Compound	Space group	Functional	Ce magnetic moment [μB]
CuCeOTe	No. 11	DFT (r2SCAN)	0.93